Simulation summary

* orthorhombic Cu2ZrO5 (space group Fdd2, #43): r2SCAN ΔHf -1.69 eV/atom
* Gd2MgO4 (space group P21/m): r2SCAN (remark: the magnetic order is undecided) net magnetic moment μ 0.00 μB per atom
* tetragonal NiCu3Au4 (space group P4/mmm, #123): r2SCAN modulus of rigidity (G) 35 GPa, E 97 GPa
* Y2IrO5 (space group P21/c): r2SCAN density ρ 7.44 g/cm³, decomposition energy ΔEd (compound minus competing phases) 78 meV/atom, cohesive energy Ec 6.41 eV/atom
* tetragonal Co3Ga(101) surface (space group P4/mmm, #123): r2SCAN WF 4.43 eV
* tetragonal MnGeSb2(312) surface (space group I-42d, #122): r2SCAN+rVV10 (remark: may be polar) surface energy per unit area 0.67 J/m²
* Tl2ZrO3 (space group P21/m), no spin: r2SCAN ΔHf -2.17 eV/atom
* orthorhombic SrNiHf2O6 (space group Cmcm, #63): r2SCAN+U net magnetic moment μ 0.00 μB per atom
* orthorhombic Bi2PdHfO6 (space group Pmna, #53): r2SCAN+rVV10 atomic volume 13.5 Å³ per atom
* orthorhombic In8P6S3(010) surface (space group Imm2, #44): r2SCAN+rVV10 surface energy per unit area 0.73 J/m²
* Zr3Ta14Mn13 (space group P4/mmm): r2SCAN, harmonic minimum optical phonon frequency at q = 0 (r2SCAN, imaginary given as negative) -60 cm^-1, frequency of the top phonon branch at Γ at the r2SCAN level, ignoring LO-TO splitting 314 cm^-1, lowest r2SCAN phonon frequency at zone-boundary points q = G/2 (negative if imaginary) -60 cm^-1, softest unstable phonon frequency calculated with the r2SCAN functional (negative, or 0 if there is none) -64 cm^-1, highest frequency in the r²SCAN phonon dispersion 314 cm^-1
* orthorhombic CoIBr (space group I2_12_12_1, #24): r2SCAN+U calculated direct band gap 2.69 eV
* monoclinic ScMnInBi3 (space group C2/m, #12): r2SCAN+rVV10 net magnetic moment μ 0.00 μB per atom
* triclinic Sr3LaMo3O12 (space group P-1, #2): HSE06 ΔHf -2.59 eV/atom
* Hf2Mn4Ga3C3 (space group Cmcm), double counting: fixed, bands: r2scan, kelvin: 600: r2SCAN+DMFT at 600 K with a fixed double counting magnetic-ion share of the DMFT DOS at the gap edge where that share is smaller (0 if gapless or if a wide band sets the gap) 0.00 %
* triclinic Rb3K11(Se3)(PO4)4 (space group P1, #1): r2SCAN ΔHf -2.16 eV/atom
* triclinic MgMo2Se7 (space group P1, #1): r2SCAN+rVV10 ΔHf -0.50 eV/atom
* monoclinic MgNi3CoMnO7 (space group C2/m, #12): HSE06 largest atom-resolved magnetic moment 2.69 Bohr magnetons, saturation magnetic polarisation Js 0.37 T, ferromagnetic stabilization energy relative to the lowest competing magnetic order -65 meV per magnetic atom
* W4CrFePtCu (space group Pma2): r2SCAN atomic volume 14.6 Å³ per atom
* rhombohedral FeVO3 (space group R32, #155): r2SCAN+U density ρ 5.05 g/cm³, decomposition energy ΔEd (compound minus competing phases) 26 meV/atom
* hexagonal Cu5FeRh6O13 (space group P-6m2, #187): r2SCAN+U modulus of rigidity (G) 48 GPa, E 134 GPa
* Mo2OBr2 (space group C2/m): r2SCAN+U+rVV10 incompressibility 33 GPa
* triclinic Ag2Zn2SiO5 (space group P1, #1): r2SCAN atomic volume 12.7 Å³ per atom
* hexagonal MnNiGa (space group P63/mmc), (0001) surface: r2SCAN surface energy per unit area 1.58 J/m²